{"formula": "Au2LiY", "sg": "Fm-3m", "xc": "r2SCAN", "integrated solar absorptance A_sol of an optically flat surface [%]": 29, "−ε_1/ε_2 at 633 nm": 0.40, "reflectance at 633 nm [%]": 52, "light transmittance τ_v of a layer of thickness 10 nm under daylight illumination [%]": 43}
{"formula": "Al2MgPt", "sg": "Cmcm", "xc": "r2SCAN", "integrated solar absorptance A_sol of an optically flat surface [%]": 33, "−ε_1/ε_2 at 532 nm": 0.10, "reflectance at 532 nm [%]": 51, "light transmittance τ_v of a layer of thickness 10 nm under daylight illumination [%]": 39, "ΔR between polarizations at 532 nm [points]": 16}
{"formula": "2H-NbTe2", "sg": "P6_3/mmc", "xc": "r2SCAN+rVV10", "integrated solar absorptance A_sol of an optically flat surface [%]": 62, "a* − b*": -10}
{"formula": "Cd7Sb2", "sg": "R-3m", "xc": "r2SCAN+rVV10", "integrated solar absorptance A_sol of an optically flat surface [%]": 18, "−ε_1/ε_2 at 633 nm": 1.42, "reflectance at 633 nm [%]": 82, "light transmittance τ_v of a layer of thickness 10 nm under daylight illumination [%]": 18, "ΔR between polarizations at 633 nm [points]": 5, "imaginary part of the interband dielectric function averaged over 800–2500 nm": 76.2}